Simulation summary

La/V co-substituted anatase TiO2 with 1 La and 1 V on the Ti sublattice per 8 f.u., most stable configuration found, fully relaxed cell, Cm symmetry, parent anatase axes a ≤ b
functional: PBEsol on r²SCAN+rVV10 geometries
remark: not checked against measurements; functionals give different space groups
mean Born effective charge of V along a: 3.72 e
mean Born effective charge of V along b: 5.66 e
mean Born effective charge of V along c: 4.97 e
mean Born effective charge of O along a: -2.97 e
mean Born effective charge of O along b: -3.00 e
mean Born effective charge of O along c: -2.50 e